| Crystal | Space group | Method | Remark | Result |
|---|---|---|---|---|
| CaMgPt4 | F-43m | r2SCAN | doubtful: it includes the strain energy of another functional's geometry | formation energy per atom -0.79 eV atom⁻¹ |
| La2ScSn2 | Immm | PBEsol | without LO-TO splitting | highest optical phonon frequency at Γ 236 cm-1 |